Calculated properties

Formula; Space group; Case; Theory; Remark; Calculated electronic band gap [eV]; observed
tetragonal AgSn4Sb5; I4/mmm, tetragonal; (001) slab, 15.0 Å thick layer; HSE; -; 0.00; -
orthorhombic HfTi2SiO8; Cmm2, orthorhombic; (100) slab, 9.6 Å thick layer; rMS-RPBEl; -; 1.58; -
MgSc2Ni; P4/mmm; -; HSE; -; 0.00; -
TaTi2C3; P-3m1; -; r²SCAN; -; 0.00; -
rhombohedral YNiAl4Ge2; R-3m, rhombohedral; (11-20) slab, 10.2 Å thick layer; HSE; -; 0.00; -
IrCu3; P63/mmc; (10-10) surface, 9.0 Å film; optB88-vdW; -; 0.00; -
Ir2RhCo3; P3m1; (11-20) surface, 3.9 Å film; HSE; -; 0.00; -
KZnP; -; slab cut parallel to the (11-20) plane, ~10 Å thick, indexed on the ordered crystal's axes, outermost K replaced by Cs; HSE; -; 1.90; -
rhombohedral Ir2Pd3; R-3m, rhombohedral; -; HSE; -; 0.00; -
InGaO3; P61; -; r²SCAN; -; 2.53; InGaO3 (β-Ga2O3 type, C2/m): band gap = 3.3 eV (approximate)
trigonal Au3In3BiSb2; P3m1, trigonal; (11-20) slab, 4.6 Å thick layer; GGA-PBEsol; -; 0.00; -
Fe2Pd6Ag; -; slab cut parallel to the (001) plane, ~8 Å thick, indexed on the ordered crystal's axes, outermost Fe replaced by Mn; HSE12s; -; 0.00; -
monoclinic Ba6PtAs2; C2/m, monoclinic; (010) slab, 4.6 Å thick layer; r²SCAN; doubtful: the gap is so narrow that the bands may be crossed or inverted; 0.12; -
MgSc3Ir2; -; slab cut parallel to the (110) plane, ~9 Å thick, indexed on the ordered crystal's axes, outermost Ir replaced by Pt; HSE; -; 0.00; -
Al2Ge2O7; P21/c; (010) surface, 14.4 Å film; HSEsol; -; 4.90; -
cubic NaTl2AlF6; Fm-3m, cubic; (110) slab, 8.8 Å thick layer; GGA-PBEsol; -; 4.02; -